compound & symmetry & method & theoretical band gap [eV] \\
\hline
La4Co3CrO12 & P-1 & r2SCAN+U & 1.08 \\
C$_{11}$H$_{16}$N$_2$O$_6$Zn & P1 & HSE06 & 5.31 \\
K3TiO3(NH2) & P-1 & HSE06 & 5.30 \\
La6FeTe2 & P-62m & r2SCAN+rVV10 & 0.00 \\
Ba$_3$Br$_2$F$_4$ & I4/mmm & HSE06 & 6.24 \\
Cs$_2$YF$_5$ & P4/mmm & r²SCAN & 7.11 \\
RbNaSnF$_6$ & Pbcn & r²SCAN & 6.33 \\
Cu$_5$PSe$_4$Cl$_2$ & Amm2 & HSE06 & 1.84 \\
LaRhPtP2 & P4/nmm & HSE06 & 0.00 \\
KAu(IO$_3$)$_4$ & C2 & r²SCAN & 2.66 \\
Yb$_2$PdWO$_6$ & C2/m & HSE06 & 0.00 \\
ThTa$_2$O$_7$ & C2/m & r²SCAN & 3.22 \\
SrTcTeO$_6$ & P312 & HSE06 & 2.95 \\
La2ScCrSe6 & P2_1/c, monoclinic & HSE06 & 1.21 \\
SnP2O7 & Pa-3 & r²SCAN & 4.54 \\
NiFe2Cl8 & C2/m & HSE06 & 3.31 \\
RbCrV2O7 & P2/c & HSE06 & 3.12 \\
Cs$_3$VO(CO$_3$)(O$_2$)$_2$ & Cm & HSE06 & 4.08 \\
Ag$_3$SeO$_3$F$_3$ & R3 & r²SCAN & 0.00 \\
C$_{14}$H$_{16}$N$_2$O$_3$S & Pc & r2SCAN+rVV10 & 2.52 \\
zinc hexafluorostannate & P$\bar{3}$1c & r²SCAN & 4.64 \\
NaAuI$_2$ & R$\bar{3}$m & HSE06 & 3.49 \\
BiNi$_2$Se$_3$ & P$\bar{3}$m1 & HSE06 & 0.00 \\
CaMgGe & P-62m & HSE06 & 0.26 \\
Sr$_2$MnIrO$_6$ & I4/m & HSE06 & 0.82 \\
SnHgAg2Te2S2 & C2 & HSE06 & 0.65 \\
Mg$_2$ZnAsN & P4/mmm & HSE06 & 0.68 \\
Sn$_2$TaNbTe$_4$ & P$\bar{6}$m2 & HSE06 & 0.00 \\
EuMg5Bi2Sb2 & P-3m1 & HSE06 & 0.50 \\
GaCr(BO$_3$)$_2$ & R$\bar{3}$ & HSE06 & 5.06 \\
Cs2RbAgCl4 & Cmcm & HSE06 & 4.57 \\
PuH$_2$Br$_6$ & C2/c & HSE06 & 1.62 \\